DFT results

Q: What does r2SCAN-D4//ωB97X-D3(BJ) give for the gas-phase dissociation Fe(chd)(CO)3 → Fe(CO)3 + chd (chd: 1,3-cyclohexadiene) (remark: not checked against measurements; the double hybrid and the other functionals disagree)?
A: The bond cleavage energy at 0 K is 2.74 eV.

Task: estimate the LDA on r2SCAN+rVV10 geometries result for a substrate-free Hf0.5Zr0.5O2 film 6 cation layers thick, cut parallel to the (-111) plane of the monoclinic P21/c crystal (alternating Hf and Zr planes, bare slab, 2 Dy replacing Hf plus 1 O vacancy per 44 Å² in-plane cell, dopants in the topmost cation layer) (remark: not checked against measurements).
Answer: Dy solution energy with bixbyite Dy2O3 as the Dy source and monoclinic HfO2 as the sink -0.392 eV per Dy and change in E_vac(dopant side) − E_vac(far side) due to doping -1.04 eV

Q: What does DFT-r2SCAN give for K_i in sinoite (disilicon dinitride oxide) (in the lowest-lying minimum on its diffusion path) (remark: not checked against measurements)?
A: The lowest principal value of the elastic dipole tensor for q = +1, E_F = E_VBM (positive = expansive) is 5.4 eV, the middle eigenvalue of the elastic dipole tensor, charge state +1, E_F at the valence band maximum (positive for lattice expansion) is 6.5 eV and the highest elastic dipole principal value for the defect with charge +1, Fermi level at the top of the valence band (expansion positive) is 12.3 eV.

Q: What does DD-PBE0 on HSE06 geometries give for Cr_Al in α-aluminium oxide (#167) (net charge -1, spin quantum number 2, approx. C1 local symmetry)?
A: The sum of Al atomic spin populations is 0.03 electrons, the sum of Cr atomic spin populations is 3.65 electrons and the sum of O atomic spin populations is 0.32 electrons.

Task: estimate the DFT-r2SCAN result for an O atom (bonded to 1 In and 3 Zn; 3.55 Å from the defect) at an O vacancy (charge +2; the missing O was bonded to 3 In; nearest metals In at 2.1 Å, In at 2.3 Å, In at 2.4 Å, In at 3.0 Å and In at 3.2 Å) in amorphous In-Ga-Zn oxide (In:Ga:Zn = 5:1:6) (remark: not checked against measurements; a learned potential made the glass; without the cell's charged background, about 0.2 eV higher per unit of positive charge; with the core hole its sign may differ).
Answer: O 1s BE shift (initial state only) vs. mean O BE of the defect-free film 0.50 eV and defect-induced initial-state shift in the O 1s binding energy of the same atom 0.31 eV

Task: estimate the HISS result for an interstitial O defect in the near-interface region of an amorphous Al2O3/bixbyite In2O3(001) stack (7.5 Å into the bixbyite In2O3 from interface 1, bonded to 1 In + 2 O at charge +2, bonded to 4 In at charge -2) (remark: one site in one model; a metastable level in HSE06; the defect moves or rebonds away from this site; its depth differs with its charge; the same calculation in HSE06 missed its lab check).
Answer: charge-transition level (0/-1) above the valence band edge of bixbyite In2O3 3.52 eV and charge-transition level (-1/-2) above the valence band edge of bixbyite In2O3 2.40 eV

Task: estimate the rev-vdW-DF2 result for CH3OH* → CH3O* + H* on Mo(321) precovered with 9.0 CO/nm² (supercell area of 1.11 nm²) (remark: this method missed its lab check on clean surfaces' barriers; the layer has a lower arrangement that the search missed; the layer rearranges into a higher form than its reference, and a lower one may exist; the search may have missed a lower arrangement of the layer; any barrier to entering the layer is left out).
Answer: transition-state energy referenced to the vapor-phase reactant -0.44 eV

Task: estimate the ωB97M-V//ωB97X-D3(BJ) result for gaseous LaCl2(NMe3) (name: dichloro(trimethylamine)lanthanum) (remark: not checked against measurements).
Answer: first adiabatic ionization energy 4.88 eV

Task: estimate the LAK on r2SCAN geometries result for an O atom (bonded to 2 In, 1 Ga and 1 Zn; 2.81 Å from the defect) at interstitial H (charge +1; as a hydroxyl; nearest metals Ga at 2.4 Å, Zn at 2.5 Å, In at 2.6 Å, In at 2.8 Å and Zn at 3.4 Å) in amorphous InGaZnO_x (In/Ga/Zn molar ratio 1/4/1) (remark: such values missed their lab check; a learned potential made the glass).
Answer: NQCC C_Q for ¹⁷O 3.66 MHz

Q: What does r2SCAN+rVV10//rev-vdW-DF2 give for SiH3CH3* → SiH2CH3* + H* over RuSi(110) in the CsCl structure type, Ru/Si-terminated, carrying 3.1 PF3/nm² (supercell area of 0.97 nm²) (remark: not checked against measurements; it may split as it lands)?
A: The energy of reaction with all species adsorbed separately is -0.20 eV.

Q: What does RPBE//rev-vdW-DF2 give for the surface reaction H2O* + I* → HI* + OH* on the Si-terminated Mo5Si3(110) surface?
A: The E_a relative to separately adsorbed reactants is 1.07 eV.

Task: estimate the LAK on r2SCAN geometries result for an O atom (bonded to 2 In and 2 Zn; 3.55 Å from the defect) at an O vacancy holding two H (charge +2; as one H on metal and a hydroxyl; the missing O was bonded to 3 In and 1 Zn; nearest metals In at 2.1 Å, In at 2.1 Å, In at 2.6 Å, Zn at 2.9 Å and In at 3.2 Å) in amorphous indium-zinc oxide (2:1 In:Zn) (remark: such values missed their lab check; a learned potential made the glass).
Answer: NQCC C_Q for ¹⁷O 2.41 MHz

Q: What does DFT (LDA) give for perovskite-phase SrHfO3 with 1 bismuth and 1 sodium co-substituted for strontium in every 8 formula units (most stable configuration found, stress-free, Pm symmetry, pseudocubic setting (a ≤ b ≤ c)) (remark: the same calculation in r2SCAN+rVV10 missed its lab check; functionals give different space groups; the cell is polar, so this may be a frozen ferroelectric's response)?
A: The polar soft-mode frequency ω_SM along a is 55 1/cm, the wavenumber of the soft transverse optical phonon polarised along b is 48 1/cm, the soft-mode wavenumber along c is 34 1/cm, the soft-mode share of the a-axis lattice permittivity is 0.20, the b-axis soft-mode contribution normalized to the b-axis ionic dielectric constant is 0.29 and the Δε_soft/ε_ion along c is 0.52.

Q: What does PBE0-D3(BJ) on r2SCAN+rVV10 geometries give for one HF molecule in amorphous phase of GeO2 (most stable location in one simulation box, center-to-nearest-atom distance in undisturbed glass: 2.63 Å, shortest contact: H···O 1.72 Å) (remark: not checked against measurements; a learned potential made the glass)?
A: The solution energy (relative to the free gas, negative if bound) is -0.61 eV.

Q: What does ωB97X-D3(BJ) give for the transition state of the gas-phase ligand exchange Co(acac)2 + SiH(CH3)3 → CoH(acac) + Si(CH3)3(OC(CH3)(CHC(CH3)(O))) (quartet path; acac: acetylacetonate)?
A: The modulus of the imaginary frequency ω‡ is 102 1/cm, the additional inter-reactant Co–Si bond distance is 2.76 Å, the Mayer bond index of the additional Co–Si bond joining the two reactants is 0.24, the Hirshfeld charge of the first reactant fragment is 0.08 e and the net spin population (α − β) on the first reactant moiety is 2.92.

Q: What does ωB97M-V/C-PCM//B3LYP-D4 give for Si–As bond rupture of SiF3–AsH2, a Si:As cluster model, by water-solvated OH⁻ (with 3 extra explicit water molecules and 1 M etchant, via an associative route) (remark: this method missed its lab check; in ωB97M-V/SMD it lies below a neighboring minimum, so is no barrier from that side)?
A: The Gibbs free energy change at 25 °C from the isolated reactants to the third transition state (transfer of hydrogen) is -52.1 kJ mol⁻¹ and the G_rel of the 4th TS (H transfer, 25 °C, zero at separated reactants) is -42.1 kJ mol⁻¹.

Task: estimate the ωB97M-V//ωB97X-D3(BJ) result for the product complex of the gas-phase ligand exchange MoOCl3 + Al(N(CH3)2)3 → MoO(N(CH3)2)Cl2 + Al(N(CH3)2)2Cl (doublet) (remark: not checked against measurements).
Answer: H − H(separated reactants) at 298 K -284.1 kJ mol⁻¹

Q: What does r2SCAN+rVV10 give for the reaction O-H* + Sn(NMe2)4 → O-Sn(NMe2)3* + HNMe2 (first ligand exchange) on β-Ga2O3(010) slab hydroxylated with 5.8 terminal and 5.8 bridging OH per nm² (cell area 1.37 nm²) (remark: this method missed its lab check on barriers; a lower path may exist)?
A: The ΔE‡ relative to the adsorbed reactants is 0.37 eV, the E(TS) − E(separated reactants) is -1.34 eV and the backward activation energy from the adsorbed product complex is 0.58 eV.

Task: estimate the PBEsol on HSE06 geometries result for Sc on Hf's site in HfO2 (Pca21) (charge 0, spin 1/2, about C1 symmetry, nucleus: Hf with 7 O at 2.03 to 2.24 Å, 2.24 Å from the atom with the most spin) (remark: a lower, rearranged state exists; the electron may be partly the host's own; the isotropic part lacks core polarization).
Answer: ¹⁷⁷Hf Fermi contact hyperfine interaction -11.1 MHz and ¹⁷⁷Hf anisotropic hyperfine parameter b (A∥ = a + 2b) 0.00 MHz

Q: What does DFT-r2SCAN give for dissolved Os in AuAl2 (Fm-3m) (rich limits set by the pure elements or spontaneous vacancies, ignoring other compounds) (remark: this method missed its lab check)?
A: The Q (V_Al mechanism, equilibrium, Au-rich, from the most stable site) is 3.89 eV and the equilibrium activation energy Q for diffusion via Al vacancies in the Al-rich limit, measured from its lowest-energy site is 6.79 eV.

Q: What does r2SCAN+rVV10//rev-vdW-DF2 give for SiH3N(CH3)2 adsorbate on Ni/Si-terminated NiSi(111) with a preadsorbed dmap density of 1.9 nm⁻² (1.54 nm² cell, dmap: 1-dimethylamino-2-propoxide) (remark: the same calculation in rev-vdW-DF2 missed its lab check on clean surfaces; an adsorbed state may be short-lived; it may split as it lands; the layer has a lower arrangement that the search missed; the clean surface's cell may differ in width; it binds differently on the clean surface)?
A: The E_ads − E_ads(clean surface), positive if weaker is 0.26 eV.

Task: estimate the B3LYP-D4/C-PCM result for the first intermediate on the reaction path for Si–Ge cleavage by OH⁻(aq) in SiGe modeled as the SiF3-Ge(GeH3)3 cluster (3 further explicit waters, etchant at 1 mol/L, associative path; at this point: adduct).
Answer: interatomic distance r(Si-Ge) for the bond to the departing group 2.401 Å, Si–O distance to the incoming group 1.672 Å and ∠(new bond, bond to LG) 121 degrees

Q: What does PBEsol ΔSCF on r2SCAN+rVV10 geometries give for a surface Ti atom (bonded to 8 Si, and to C and Co of the adsorbate; 0.1 Å below the adsorbate-free surface's top heavy atom) beside reacted Co(CO)3(NO) (split into C3CoO3 (on Si and Ti), N (on Si and Ti) and O (on Si and Ti)) on clean C54 TiSi2(001) surface (areal coverage of 0.64 per square nanometer) (remark: its lab check passed, but had no case like this; the thin slab distorts; the surface is metastable, as it has a lower form; its calibration, in a metal, may not carry over; other products may be lower)?
A: The Ti 2p3/2 core-level binding energy relative to E_F (calibrated against one experimental peak) is 453.86 eV.

Task: estimate the rev-vdW-DF2 result for adsorbed CH2 on Ir(111) (cyclopentadienyl precoverage 1.9 nm⁻²) (supercell area of 1.61 nm²) (remark: this method missed its lab check on clean surfaces; an adsorbed state may be short-lived; the layer has a lower arrangement that the search missed; the clean surface's cell may differ in width).
Answer: E_ads − E_ads(clean surface), positive if weaker 0.08 eV